r2SCAN+rVV10 predicts that the reaction Si-O-H* + AlMe3 → Si-O-AlMe2* + CH4 (next cycle's ligand exchange; following O-H* + SiCl4 → O-SiCl3* + HCl and then O-SiCl3* + H2O → O-SiCl2(OH)* + HCl and then O-SiCl2(OH)* + H2O → O-SiCl(OH)2* + HCl and then O-SiCl(OH)2* + H2O → O-Si(OH)3* + HCl; the grafted Si is bonded to one O of the surface) on α-cristobalite SiO2(101) at a hydroxyl coverage of 4.9 nm⁻² (one OH per silanol Si) (lateral cell size 1.63 nm²) has a vacuum-referenced highest occupied level of the reacted slab once any volatile product has desorbed of -6.64 eV, a lowest unoccupied orbital energy of the slab on the vacuum scale after the step, once any gaseous product has left of -1.75 eV and a change in outward dipole moment per cell from the pre-reaction to the post-reaction surface (any gaseous product removed) of -0.38 e Å.